Computed values

According to r²SCAN+rVV10, the reaction Co(CO)3(NO) → Co(CO)2(NO)* + CO* at a full inhibitor layer of butanethiol (bound by BuSH → C4H9S* + ½ H2; 6.1 per nm²), less one molecule per cell, on bare Cu(111) (1.48 nm² cell) (remark: the inhibitors move aside, over an unknown barrier) has a reacting Co-C distance at the transition state of 2.36 Å and a reacting C-Cu distance at the transition state of 1.87 Å.